Calculated properties

Formula; Symmetry; System; Method; Remark; Result
Rb₂NaSbCl₆; Fm-3m, No. 225; -; HSE06; -; "calculated smallest direct gap 4.09 eV; bandgap calculated with spin–orbit coupling (SOC) 3.80 eV"
SrW4O12; Im-3m; ion: O, by: vacancy, directions: 3; PBEsol (on a learned potential's structures, which DFT didn't relax again where its forces were small, with any size correction from that potential's own relaxations); -; migration barrier Em for 3D O diffusion by the vacancy mechanism 0.73 eV
Sc₇Ru₂Te₂; Imm2, No. 44; -; r2SCAN; -; "D_calc 5.30 g/cm³; energy above the convex hull of competing phases 21 meV atom⁻¹; cohesive energy per atom 4.87 eV per atom; density of states at the Fermi energy 0.57 per eV per atom"
Ti₁₅VO₂₄; P1, No. 1; -; r²SCAN+U; -; bulk modulus 194 GPa
Sr₂Ca₂In₂N(1 0 1) surface; I4₁/amd, No. 141; -; r2SCAN; -; surface energy per unit area 0.7 J m⁻²
Rh₇In₃(1 0 -2) surface; P2₁/m, No. 11; -; RPBE; on (10−2), next to Rh; "RPBE activation energy for CO₂ dissociation from the gas phase 1.152 eV; ETS for CO₂ dissociation in RPBE 1.15 eV"
Ga₈BiAs₇(3 3 1) surface; F-43m, No. 216; -; r2SCAN; -; surface energy per unit area 0.8 J m⁻²
CuInSiTe₄; I-4, No. 82; -; HSE06; -; "calculated smallest direct gap 1.94 eV; bandgap calculated with spin–orbit coupling (SOC) 1.62 eV; D_calc 5.34 g/cm³; energy above the convex hull of competing phases 12 meV atom⁻¹"
Sr₂CuSi₃(0 1 2) surface; Fmmm, No. 69; -; r2SCAN; -; surface energy per unit area 0.9 J m⁻²
Ir₃Si₂(0001) surface; P-3m1, No. 164; -; r2SCAN; -; workfunction 5.2 eV
KGd(CO₃)₂(01-11) surface; P3m1, No. 156; -; r2SCAN; perhaps lowered by a distortion; surface energy per unit area 0.5 J m⁻²
Fe₅Ni₃(0 2 1) surface; Cmmm, No. 65; slab: large; r2SCAN; -; oxygen adsorption energy calculated with the r²SCAN functional -1.139 eV
Ti₄O; Pmmm, No. 47; -; r2SCAN; -; calculated Eg 0.0 eV
AgSe₂; Pa-3, No. 205; -; r2SCAN; -; "modulus of rigidity (G) 18 GPa; Young's modulus of elasticity 49 GPa"
Hg5Te4S; R3m; -; r²SCAN+rVV10; -; "modulus of rigidity (G) 12 GPa; Young's modulus of elasticity 33 GPa"
LiPt₇; Fm-3m, No. 225; compare: mixture; LDA against the same mixture relaxed again; -; E(compound) − E(competing-phase mixture) in DFT-LDA -37 meV atom⁻¹
ScTa₂S₄; Imm2, No. 44; -; r2SCAN; -; lowest formation energy of an AB + BA antisite defect pair 1.22 eV
rutile SnO₂; -; Fe interstitial; r²SCAN, against HSE06's band edges; -; deepest defect level measured from the nearest band edge 1.24 eV
chalcopyrite AgAlTe₂; -; -; HSE06; -; net magnetization 0.0 μB/atom
Cd2SnSiP4; I-4; (100) surface; r²SCAN+rVV10; -; surface energy per unit area 1.0 J m⁻²
MgTa₂Ru₃; P4/mmm, No. 123; -; r2SCAN; -; "modulus of rigidity (G) 113 GPa; Young's modulus of elasticity 283 GPa"
Zr2SiAsSe2; P-4m2; -; r2SCAN; -; net magnetization 0.0 μB/atom
Zn₅SeS₄; I-4, No. 82; -; a calculation of effective masses (r²SCAN on HSE06's structure, without spin-orbit coupling); -; energy separation to the next band at the valence band maximum 0.00 eV
Hg5Se4S; R3m; -; r²SCAN+rVV10; -; "elongation of the Wulff shape 1.01; flatness of the minimum-surface-energy crystal shape 1; fractional area of the dominant set of symmetry-equivalent faces on the Wulff polyhedron 50 %; mean specific surface energy of the Wulff polyhedron 0.32 J m⁻²; formation energy E_f of 5 nm NPs -0.146 eV per atom; sphericity (Wulff construction) 0.91"